Computed values

| compound | symmetry | case | theory | remark | energy relative to the P4/mmm phase [meV per atom] |
|---|---|---|---|---|---|
| Sr2HfTiO6 | I4/m | - | GGA-PBE | - | -20.61 |
| Ca1 O6 Sn2 Sr1 | No. 38 | - | MACE-MPA-0+D3(BJ) (machine-learned potential) | - | -9.07 |
| bismuth antimonide | No. 225 | - | PET-OMat-S (machine-learned potential) | - | -14.86 |
| HfZrO4 | Cmmm | - | GGA-PBEsol | doubtful: it includes the strain energy of another functional's geometry | 7.78 |
| O6 Sr2 Ti1 Zr1 | No. 87 | - | rigid-ion Morse (force field) | - | -23.54 |
| O6 Sn2 Ti1 Zr1 | No. 99 | - | RPBE | doubtful: it includes the strain energy of another functional's geometry | -109.9 |
| Bi1 Na1 Te2 | No. 141 | - | r²SCAN | - | -80.69 |
| Cu1 In1 | No. 123 | relaxed from Cmmm | r²SCAN | doubtful: it includes the strain energy of another functional's geometry | -1.91 |
| Ce3 O8 Zr1 | No. 15 | - | GGA-PBEsol | - | -6.43 |
| AgIn | Pm-3m | - | PET-OMat-S (machine-learned potential) | - | 37.92 |
| Cu1 H2 Li1 | No. 122 | - | DFT-LDA | doubtful: it includes the strain energy of another functional's geometry | -64.42 |
| Mg3ZnO4 | Cmmm | - | r2SCAN+D4 | - | -0.61 |